Computed values

At the PET-MAD-S 1.6 (machine-learned potential) level, a sheet of GeSb<sub>2</sub>Se<sub>4</sub> (remark: doubtful: it includes the strain energy of another functional's geometry) shows a formation energy of -0.20 eV per atom.

According to r²SCAN, vacancy-ordered double perovskite cesium hexachlorostannate in Fm-3m, #225 (remark: doubtful: it includes the strain energy of another functional's geometry) has a formation energy of -1.80 eV per atom.